Task: estimate the r2SCAN+U+rVV10 result for trigonal CuReO$_{4}$ (copper(I) perrhenate) in P-3.
Answer: heat of formation -1.4 eV atom⁻¹

Q: What does r2SCAN give for orthorhombic Bi$_{2}$Sn$_{2}$S$_{5}$ in Pnma?
A: The atomic volume is 26 Å³ per atom.

Task: estimate the HSE06+D3 result for famatinite-type InGa3P4 in I-42m.
Answer: heat of formation -0.4 eV atom⁻¹

Task: estimate the r2SCAN result for hexagonal AlTi$_{6}$O$_{3}$ in P6$_{3}$/mmc.
Answer: bulk modulus B 185 GPa

Task: estimate the r2SCAN+rVV10 result for trigonal Sc$_{2}$CI$_{2}$ in P-3m1.
Answer: theoretical E$_{g}$ 0.3 eV

Q: What does r2SCAN give for monoclinic Hf$_{3}$Zr$_{2}$N$_{4}$ in C2/m?
A: The theoretical density is 10.90 g cm⁻³, the signed distance to the hull of all other phases (positive above) is 44 meV per atom, the cohesive energy is 7.24 eV atom⁻¹ and the DOS at E$_{F}$ is 0.33 per eV per atom.

Q: What does r2SCAN+rVV10 give for monoclinic Rb$_{6}$Cr$_{2}$Se$_{7}$ in C2 (remark: the magnetic order is undecided)?
A: The maximum atomic magnetic moment μ$_{max}$ is 2.08 μB, the μ_0M_s is 0.09 T and the energy of the lowest non-ferromagnetic order relative to the ferromagnetic state is 0.0 meV per magnetic atom.

Task: estimate the derived from a search for surface states (r2SCAN) result for hexagonal YAuO$_{2}$ in P6$_{3}$/mmc.
Answer: semilocal E$_{g}$(surface)/E$_{g}$(bulk) 95 %